non-crystalline Ga₂O₃, O atom (neighbours Ga at 1.80 Å (which has 4 O), Ga at 1.81 Å (5 O), Ga at 1.89 Å (4 O); 2.72 Å from the defect) at an O vacancy (charge +1; the missing O was bonded to 3 Ga; nearest metals Ga at 1.7 Å, Ga at 1.9 Å, Ga at 2.4 Å, Ga at 3.3 Å and Ga at 3.6 Å) | HSE06 on r2SCAN geometries (remark: a learned potential made the glass; this form is never the stable one in HSE06) | net s spin on the atom (in its PAW sphere): 0.007 electrons | net p spin on the atom (in its PAW sphere): 0.035 electrons
PH₃ on the (0001) surface of cobalt | rev-vdW-DF2 (remark: some starts fell apart, so it may be short-lived) | shortest bond from adsorbate P to surface Co: 2.16 Å | P-H bond length within the adsorbate: 1.43 Å
the bcc Mo(110) / C40 NbSi2(0001) junction, listed from the bottom up, matched at 11:4 surface cells, strained by up to 2.4%, each crystal's close-packed rows turned from the last one's by 11° | DFT (r2SCAN) (remark: an idealized interface) | interlayer spacing (between the lower Mo and the upper NbSi2): 2.29 Å | shortest Mo-Si distance (between the lower Mo and the upper NbSi2): 2.46 Å | shortest Mo-Nb distance (between the lower Mo and the upper NbSi2): 2.64 Å
wurtzite GaN alloyed with La at 16.7% of the cation sites, cell and ions relaxed to zero stress, single Ga₄₀La₈N₄₈ SQS cell | DFT (LDA) (remark: the same calculation in r2SCAN+rVV10 missed its lab check) | optical permittivity perpendicular to c: 6.66 | optical permittivity along c: 6.74
SeF⁻ formation by electron attachment to gas-phase SeOF with loss of a neutral oxygen atom | B2GP-PLYP-D3(BJ)//ωB97X-D3(BJ) (remark: not checked against measurements) | thermochemical threshold energy at 0 K: 2.11 eV
Pd₄S (P4̄2₁c), at the r2SCAN equilibrium geometry | r2SCAN + Boltzmann transport with a constant mean free path (remark: this method missed its lab check; the mean Hall coefficient's sign depends on the scattering that is assumed; the bands' parts of the mean Hall coefficient nearly cancel, so unequal scattering could change even its sign) | ordinary weak-field Hall coefficient at 295 K (negative if electron-like) (field along a): 2.83 ×10⁻¹⁰ m³/C | ordinary weak-field Hall coefficient at 295 K (negative if electron-like) (field along c): -0.241 ×10⁻¹⁰ m³/C | ordinary weak-field Hall coefficient at 295 K (negative if electron-like) (averaged over directions): 1.81 ×10⁻¹⁰ m³/C
ordered Ge₀.₂₅Si₀.₇₅ (P4̄m2), substitutional molybdenum impurity at the silicon site, chemically ordered alloy, 1c position with a first shell of 4 Si at a mean radius of 2.36 Å | DFT (r2SCAN) (remark: the spin is unsure) | unpaired electrons (charge 0): 2 | unpaired electrons (charge -1): 1 | local moment on the Mo atom (charge 0, in its PAW sphere): 1.61 μB | local moment on the Mo atom (charge -1, in its PAW sphere): 0.87 μB
free-standing (100)-cut membrane of rutile-structured TiO₂ (P42/mnm) comprising 3 cationic layers, bare surfaces | HSE06 on r2SCAN+rVV10 geometries (remark: not checked against measurements; the k-mesh can miss a band edge) | ionisation energy (mean of both faces): 8.88 eV | electron affinity (mean of both faces): 5.11 eV | computed band gap (counting any surface states): 3.77 eV